First-principles data

Compound  System  Method  Remark  Shift of the electron barrier (positive if the effective work function rises) [eV]
interstitial oxygen in a stack of amorphous HfO2 sandwiched between Ru(0001) electrodes  d = 3.0 Å from the electrode's outermost plane, interface 1, 10.5×10¹³ cm^-2  hybrid DFT (HSE06)  one site in one model; includes another atom's leaving its site; run without spin; only its sign was checked against measurements  -0.01
substitutional Cl_O in the a-ZrO2-based stack between TiN(001) electrodes, O excess 5.2 nm⁻²  distance to the outermost electrode plane 2.1 Å, interface 1, neighbours: 1 Ti, 2 Zr, sheet density 8.6×10¹³ cm⁻²  hybrid DFT (HSE06)  one site in one model; includes a wider rearrangement of the stack; another form of the defect shifts it differently; only its sign was checked against measurements  -0.38
a Ti vacancy in a stack of amorphous HfO2 and amorphous SiO2 between TiN(001) electrodes with 1.7 more O per nm²  4.2 Å inside the electrode from interface 1 (with the amorphous HfO2), at a site bonded to 6 N, 8.6×10¹³ per cm²  DFT (r2SCAN)  one site in one model; only its sign was checked against measurements  -0.03
interstitial H in a TiN(001)/m-HfO2(010)/TiN(001) stack with an excess of 7.5 O per nm²  at a depth of 3.9 Å into the electrode from interface 2, 9.4×10¹³ cm⁻²  hybrid DFT (HSE06)  one site in one model; only metastable here; only its sign was checked against measurements  -0.05